First-principles data

- Langmuir–Hinshelwood step H* + Ti(CH3CH(CH3)O)(NH2)* → CH3CH(CH3)OH* + Ti(NH2)* on TiN(100) (N/Ti-terminated): rev-vdW-DF2 Ti-O distance in the transition state (breaking bond) 3.44 Å, O-H distance in the transition state (forming bond) 0.98 Å, magnitude of the transition state's imaginary frequency (rigid slab) 78 cm-1, net Bader charge on the adsorbate in the transition state 0.13 e, zero-point correction to the forward barrier 0.12 eV